First-principles data

r2SCAN predicts that the (100) surface of Ca6PtAg5 in Cmmm has an adsorption energy of H2O by r2SCAN of -0.83 eV, an adsorption energy of NH3 by r2SCAN of -0.80 eV and an adsorption energy of H2O less that of NH3 by r2SCAN of -0.030 eV.

r2SCAN gives the (0001) surface of intermetallic RuIr$_2$ in P$\bar{3}$m1 an adsorption energy of H2O by r2SCAN of -0.42 eV.

r2SCAN gives the (011) surface of nickel rhodium germanide Ni$_3$RhGe$_4$ in Pm an adsorption energy of H2O by r2SCAN of -0.39 eV, an adsorption energy of NH3 by r2SCAN of -0.69 eV and an adsorption energy of H2O less that of NH3 by r2SCAN of 0.306 eV.

r2SCAN gives the (0001) surface of bismuth titanium ruthenium oxide BiTiRuO$_6$ in P312 (slab: large) an adsorption energy of H2O by r2SCAN of -0.73 eV, an adsorption energy of NH3 by r2SCAN of -0.65 eV and an adsorption energy of H2O less that of NH3 by r2SCAN of -0.080 eV.

r2SCAN predicts that the (011) surface of YCu2 in Imma has an adsorption energy of H2O by r2SCAN of -0.95 eV, an adsorption energy of NH3 by r2SCAN of -1.02 eV and an adsorption energy of H2O less that of NH3 by r2SCAN of 0.077 eV.

r2SCAN predicts that the (0001) surface of intermetallic Ru$_3$Pt in P$\bar{6}$m2 has an adsorption energy of H2O by r2SCAN of -0.58 eV, an adsorption energy of NH3 by r2SCAN of -1.07 eV and an adsorption energy of H2O less that of NH3 by r2SCAN of 0.493 eV.

r2SCAN gives the (101) surface of actinium nickel germanide AcNi$_2$Ge in Pnma (slab: large) an adsorption energy of H2O by r2SCAN of -0.88 eV, an adsorption energy of NH3 by r2SCAN of -0.75 eV and an adsorption energy of H2O less that of NH3 by r2SCAN of -0.13 eV.

r2SCAN gives TiMo3B4 in Amm2 an adsorption energy of H2O by r2SCAN of -1.12 eV and an adsorption energy of NH3 by r2SCAN of -1.22 eV.